reaction Ni(CH3NC(CH3)NCH2)(Me-amd)* → Ni(Me-amd)* + CH3NC(CH3)NCH2* on Al-terminated NiAl(100), Me-amd: N,N'-dimethylacetamidinate by rev-vdW-DF2 (remark: an earlier saddle may be higher) -> d(Ni–C) at the transition state for the bond being cleaved 2.50 Å, absolute value of the transition-state imaginary frequency, frozen slab 198 cm-1, q_Bader(ads) at the TS -5.57 e, zero-point vibrational energy correction to the forward reaction barrier -0.07 eV
N on O's site with added H near the interface of amorphous Al2O3 on ZnO(11-20), at a depth of 2.3 Å in the ZnO from interface 1 by HSE06 hybrid DFT (remark: one site in one model; not checked against measurements) -> defect passivation energy with a reservoir of H2 molecules and a mid-gap Fermi level in ZnO (negative for an exothermic reaction) -1.53 eV
GaAs (F-43m), ordered alloy with P on 1 of 4 As sites, neutral Ga4As3P cell of symmetry P-43m by r2SCAN meta-GGA (remark: good to about 1 Å³) -> volume change per P atom relative to the pure host -5.3 Å³
boron nitride (No. 216), N-on-B antisite defect, charge -1, spin 1/2, about Cs symmetry, nucleus: N with 1 N at 1.43 Å and 3 B at 1.54 to 1.61 Å, 2.87 Å from the atom with the most spin, mean of 2 alike by r2SCAN on HSE06 geometries -> quadrupolar coupling constant CQ for nitrogen-14 3.80 MHz, atomic spin population (Voronoi partitioning) 0.042 electrons
(101) face of alpha-cristobalite SiO2 with 2.4 O-bound trimethylsilyl groups and 2.4 OH groups per square nanometre, O atom (in C5H5F3O2; bonded to H and C; donating an H bond to O) of reacted trifluoroacetylacetone (enol) (turned into C6H8F3O2 (with CH3 from the slab, on Si)), areal coverage of 0.61 per square nanometer by r2SCAN+rVV10 (remark: one of several forms of this termination; other products may be lower) -> oxygen–hydrogen bond length 0.97 Å, oxygen–carbon bond length 1.35 Å, H-bond distance between its own H and the accepting O atom 2.05 Å, height along the surface normal, measured from the adsorbate-free slab's topmost heavy atom 2.1 Å
gaseous NiCl2(AsH3), name: (arsine)dichloronickel by binary-encounter-Bethe (BEB) theory on G0W0 levels//ωB97X-D3(BJ) (remark: not checked against measurements) -> total cross section for ionization by electron impact at 70 eV 14.3 Å², total cross section for ionization by electron impact at 100 eV 14.1 Å², total cross section for ionization by electron impact at 200 eV 11.6 Å², total cross section for ionization by electron impact at 500 eV 7.18 Å², total cross section for ionization by electron impact at 1000 eV 4.46 Å²
solid Cd2(C7H14NS2)4 (C7H14NS2 has SMILES CC(C)N(C(=S)[S-])C(C)C), 2 formula units per primitive cell of the P21/c molecular crystal by r2SCAN+rVV10//rev-vdW-DF2 (remark: the same calculation in rev-vdW-DF2 missed its lab check on differences between like compounds; melting and decomposition are ignored) -> log₁₀(P_sat/Pa) at 25 °C -13.4, log₁₀(P_sat/Pa) at 225 °C -0.5, log₁₀(P_sat/Pa) at 275 °C 1.3, log₁₀(P_sat/Pa) at 325 °C 2.7, sublimation point at 1 Torr 577 K
bare Mo(110), band of the symmetric N-C stretch of CH3 bonded to N (one mode per cell) at the reacting site before the step NMe2* → NMe* + CH3* (earlier: NMe2 is adsorbed alone), 1.1 nm² cell by rev-vdW-DF2 -> mean bond distance of the stretching bonds 1.474 Å
amorphous indium gallium zinc oxide with an atomic ratio of In:Ga:Zn = 3:1:1, O atom (bonded to 2 In and 1 Ga; 2.77 Å from the defect) at an O vacancy holding one H (charge +1; as H on metal; the missing O was bonded to 3 In and 1 Zn; nearest metals In at 2.1 Å, In at 2.2 Å, Zn at 2.2 Å, In at 2.4 Å and Ga at 2.9 Å) by HSE06 on r2SCAN geometries (remark: such values missed their lab check; a learned potential made the glass) -> nuclear quadrupole coupling constant C_Q of ¹⁷O 5.78 MHz
Si(100)-(2×1) with coadsorbed NH2 and H (one pair per dimer, all NH2 along one edge of the dimer row), band of the scissor of NH2 bonded to Hf and Si (one mode per cell) at the reacting site after the step N-H* + Hf(NEtMe)4 → N-Hf(NEtMe)3* + HNEtMe, 1.2 nm² surface cell by rev-vdW-DF2 (remark: not checked against measurements; the product may have lower forms) -> surface-normal component of the infrared intensity per cell 1.1 km/mol
GB diffusion of Al in fcc Rh, Σ9 (221)[1-10] symmetric tilt boundary by DFT (PBEsol) (remark: the same calculation in r2SCAN missed its lab check) -> activation energy for diffusion along [1-10] (including any defect formation energy) 1.79 eV, activation energy for diffusion along [11-4] (including any defect formation energy) 2.38 eV, activation energy difference relative to bulk diffusion, along the easiest direction -2.02 eV, activation energy in the easiest direction minus the bulk value, plus the segregation energy -2.11 eV
bimolecular gas-phase exchange TiBr4 + TiCl4 → TiBr3Cl + TiBrCl3 by r2SCAN-D4//ωB97X-D3(BJ) (remark: not checked against measurements) -> ΔHr(T = 298 K) -0.1 kJ/mol
rutile GeO2 (P42/mnm), As on Ge's site next to a vacancy of O, charge 0, spin 1/2, about Cs symmetry, nucleus: O with 2 Ge at 1.84 to 1.85 Å and 1 As at 2.00 Å, 3.49 Å from the atom with the most spin, mean of 2 alike by r2SCAN on HSE06 geometries (remark: this charge is never the stable one; in a test radical the isotropic part was over 25% off the all-electron value) -> ¹⁷O A_iso -19.3 MHz, axial component of the ¹⁷O hyperfine tensor, (A∥ − A_iso)/2 -3.08 MHz
zinc monoxide (No. 186), wurtzite-type, shear along [1-100] on (0001) superimposed on a constant 4 GPa hydrostatic pressure, other stresses relaxed, stress and strain excluding the hydrostatic preload by r2SCAN meta-GGA -> true (Cauchy) shear stress when sheared by 1.4% 0.50 GPa, true (Cauchy) shear stress when sheared by 3.5% 1.24 GPa, true (Cauchy) shear stress when sheared by 7% 2.42 GPa, true (Cauchy) shear stress when sheared by 10.5% 3.50 GPa, true (Cauchy) shear stress when sheared by 14% 4.48 GPa, true (Cauchy) shear stress when sheared by 17.5% 5.33 GPa
surface obtained from hydroxylated MgO(111) (13.1 bridging OH per nm²) by 3.3 OH-to-F substitutions per nm², removal of one surface atom as MgF2(g), 0.92 nm² supercell by rev-vdW-DF2//r2SCAN+rVV10 (remark: not checked against measurements; an upper bound) -> ΔE_rem (minimum over sites found, any ligands supplied by the surface) 7.05 eV
supported Pt_6 cluster on NH2- and NH-covered β-Si3N4(10-10) (4.5 and 4.5 per nm², respectively), most stable structure located, not reacted with the substrate by DFT (PBEsol) (remark: the same calculation in r2SCAN+rVV10 missed its lab check; a lower flat form between the capping groups may have been missed; rests on an intact structure that is metastable against reacting with the surface; the flat form isn't level) -> E_form per atom (vs. bulk metal) 1.76 eV, dissociation energy into adsorbed 4-atom and 2-atom clusters 2.97 eV, dissociation energy into adsorbed 3-atom and 3-atom clusters 1.86 eV
cubic Y2O3 (Ia-3), interstitial O, net spin 1 μB at charge +1 and 0 μB at charge 0 by DD-r2SCAN (remark: the host also self-traps holes; from an extrapolated curve; such barriers missed their lab check, and real ones can be far lower) -> height of the crossing point above the initial-state minimum in the configuration coordinate diagram, hole capture at q = 0 0.00 eV, Marcus hole-capture barrier, q = 0 0.01 eV
Si diffusion along the Σ5 (210)[001] symmetric tilt grain boundary in fcc Ir by DFT (PBEsol) (remark: the same calculation in r2SCAN missed its lab check) -> Si_Ir–V_Ir pair migration barrier along [001] 1.44 eV, Si_Ir–V_Ir pair migration barrier along [1-20] 2.25 eV, Em^[001] (Si interstitial/interstitialcy) 1.86 eV, Em^[1-20] (Si interstitial/interstitialcy) 2.34 eV
second transition state of Hf-O bond breaking during aqueous etching of HfO2 with HF (modeled by the Hf(OH)3-OHf(OH)3 cluster), no further explicit waters, etchant at 1 mol/L, a path on which the metal first binds the new group; at this point: H transfer by ωB97M-V/SMD//B3LYP-D4 -> WBI of the Hf–O bond to the leaving group 0.47, intrinsic atomic orbital (IAO) charge on the Hf center 1.88 e, partial charge on the leaving oxygen from intrinsic atomic orbital analysis -0.85 e
bare Ta(110), surface Ta atom (bonded to 10 Ta, and to Si and I of the adsorbate; 0.1 Å above the adsorbate-free surface's top heavy atom) beside reacted SiH2I2 (split into SiH (on Ta), H (on Ta) and 2 × I (on Ta)), coverage 0.81 per nm² by r2SCAN ΔSCF on r2SCAN+rVV10 geometries (remark: its lab check passed, but had no case like this; other products may be lower) -> Ta 4f7/2 binding energy (referenced to the Fermi level, calibrated to one measured line) 22.19 eV, binding energy offset of the tantalum 4f7/2 photoemission peak from the substrate's own peak 0.63 eV, Ta 4f7/2 core-level shift excluding final-state screening, relative to the same line of the substrate 0.72 eV, Ta 4f7/2 XPS shift due to final-state effects, measured from the substrate's own peak -0.09 eV
ferroelectric orthorhombic hafnium(IV) oxide, La replacing Hf adjacent to F replacing O, charge +1, spin 1/2, on the O site with 3 Hf at a mean 2.10 Å, about C1 symmetry, nucleus: La with 7 O at 2.29 to 2.97 Å and 1 F at 2.46 Å, part of the defect, 2.31 Å from the atom with the most spin by HSE06 hybrid DFT (remark: a lower, rearranged state exists; the electron may be partly the host's own; the isotropic part lacks core polarization) -> smallest-magnitude principal value of the ¹³⁹La hyperfine tensor 61.5 MHz, lanthanum-139 principal hyperfine constant A2 (second largest in magnitude) 62.3 MHz, largest-magnitude principal value of the HFC tensor A(¹³⁹La) 211 MHz
cubic calcium difluoride, interstitial N atom, in the lowest-energy configuration along its migration path by r2SCAN meta-GGA (remark: the supercell may bias an open shell's anisotropy; not checked against measurements) -> minimum principal component of the elastic dipole tensor, charge state +1, Fermi level at the valence band maximum (positive for expansion) 3.8 eV, elastic dipole P_mid (intermediate eigenvalue, positive for outward expansion of the crystal), charge +1, EF = VBM 8.3 eV, largest eigenvalue of the defect force-dipole tensor at charge +1, with the Fermi level at the valence band edge (positive when the defect expands the lattice) 8.3 eV
five-coordinate site of GaF3(01-12), reaction Ga(Me2amd)2* + F* + H(Me2amd)(g) → Ga(Me2amd)3* + HF(g) (Me2amd = N,N'-dimethylacetamidinate) at a top Ga atom (originally bonded to 5 F), 2.01 nm² supercell by r2SCAN+rVV10 (remark: not checked against measurements; a state may be metastable) -> ΔE of ligand uptake 1.03 eV
amorphous InZnO_x (In/Zn = 5/1), In atom (neighbours O at 2.01, 2.04, 2.09 and 2.19 Å; nearest metal In at 3.25 Å; 2.42 Å from the defect) at an O vacancy (charge +2; the missing O was bonded to 3 In; nearest metals In at 2.3 Å, In at 2.4 Å, In at 2.4 Å, In at 3.2 Å and In at 3.5 Å) by r2SCAN meta-GGA (remark: such values missed their lab check, which had only other elements; a learned potential made the glass) -> C_Q(¹¹⁵In) 326 MHz, η (EFG) 0.77
single Sb dopant replacing a host atom 4.4 Å under the Ru(10-11) surface by BEEF-vdW on rescaled rev-vdW-DF2 geometries (remark: the same calculation in rev-vdW-DF2 missed its lab check on pure metals) -> substitutional impurity formation energy (μ_Sb set by gaseous SbH3 minus 3/2 H2, μ_Ru by bulk solid Ru) -0.56 eV
corundum (aluminum(III) oxide), interstitial Cu atom adjacent to C replacing O, charge +1, spin 1, about C1 symmetry, nucleus: Al with 5 O at 1.84 to 2.04 Å and 1 C at 2.02 Å, 2.02 Å from the atom with the most spin by r2SCAN on HSE06 geometries -> quadrupole coupling constant CQ(²⁷Al) -9.00 MHz, atomic spin population (Voronoi partitioning) 0.025 electrons
amorphous indium gallium zinc oxide with an atomic ratio of In:Ga:Zn = 1:2:1, O atom (bonded to 2 Ga and 1 Zn; 2.53 Å from the defect) at an O vacancy holding one H (charge -1; as H on metal; the missing O was bonded to 2 Ga and 1 Zn; nearest metals Ga at 1.4 Å, Ga at 2.1 Å, Zn at 2.6 Å, Ga at 2.9 Å and Ga at 3.1 Å) by r2SCAN meta-GGA (remark: not checked against measurements; a learned potential made the glass; it may ionize in a larger cell; metals trap two of the electrons, and in HSE06 such forms are almost never as stable as charge +1; without the cell's charged background, about 0.2 eV higher per unit of positive charge; with the core hole its sign may differ) -> initial-state ΔBE(O 1s) vs. the O mean in the defect-free film -0.20 eV, initial-state chemical shift of the O 1s XPS binding energy from the same atom's defect-free value -0.29 eV
CH2 adsorbed on the mixed aluminum/scandium-terminated (111) face of Al3Sc already covered with 8.6 CH3 species per square nanometer, supercell area of 1.16 nm² by RPBE//rev-vdW-DF2 (remark: the same calculation in rev-vdW-DF2 missed its lab check on clean surfaces) -> E_form using CH4 gas and H2 gas as references 1.82 eV, ΔΔE_ads vs. clean surface (positive = weaker binding) 0.96 eV
Pbcn-phase HfO2 with Ba and W substituting 6.25% and 6.25% of the cations, respectively, cell and ions relaxed to zero stress, single Hf28Ba2W2O64 SQS cell by DFT-LDA (remark: not checked against measurements) -> pseudocubic short-axis length 4.964 Å, middle pseudocubic lattice parameter 5.101 Å, long-axis lattice parameter of the pseudocubic cell 5.523 Å
reactant-side complex (gas-phase protolysis, Al(NH2)Cl2 + NH3 → Al(NH2)2Cl + HCl), 2S+1 = 1 by PW6B95-D3(BJ)//ωB97X-D3(BJ) (remark: not checked against measurements) -> 298 K enthalpy referenced to the isolated reactants -125.9 kJ/mol
zinc-doped 4H-SiC (P6_3mc) containing 1.3×10²¹ cm⁻³ of substitutional Zn_C (2.78% of that sublattice), neutral dopant in a periodic supercell, hexagonal site with 4 Si neighbors, undoped r2SCAN lattice parameters, 3m site symmetry, without SOC by LAK on r2SCAN geometries (remark: not checked against measurements; another form is close in energy, and other methods may prefer it) -> calculated average energy above EV of the second-lowest majority-spin defect band in the gap 1.44 eV, calculated bottom of the second-lowest majority-spin impurity band in the gap above the valence band edge 1.17 eV, calculated top edge of the second-lowest spin-majority impurity band in the band gap relative to the valence band maximum 1.81 eV, filling fraction of the second-lowest in-gap impurity band in the majority-spin channel 99 %, Zn weight of the second-lowest majority-spin in-gap impurity band 29 %, contribution from atoms neighbouring the Zn impurity to the second-lowest-lying majority-spin defect band in the gap 28 %
first-order saddle point for water cleavage of the Zn-Te bond of Zn(OH)(H2O)2-TeH (a cluster model of ZnTe) in the aqueous phase, 3 further explicit waters, in pure water, hydrolysis; at this point: Zn-Te breaks by B3LYP-D4/C-PCM (remark: the vibrations don't confirm a saddle) -> Zn–Te_LG distance (LG: leaving group) 3.599 Å, modulus of the imaginary frequency ωi 28 cm-1